DFT results

Task: estimate the RPBE//r2SCAN+rVV10 result for the etch step (*O)3Si(CH3) + HF(g) + H2O(g) → (*O)3SiF + CH4(g) + H2O(g) (HF replacing CH3, with H2O as the proton's relay) on α-cristobalite SiO2(101) surface with 4.9 single silanols/nm² (cell area 1.63 nm²) (remark: r2SCAN+rVV10 missed its lab check on barriers; a higher saddle may lie on the way; a lower path may exist; other bonds change too).
Answer: activation energy from the adsorbed state 2.47 eV, transition-state energy relative to the separated reactants 1.70 eV and E(TS) − E(adsorbed products) 3.14 eV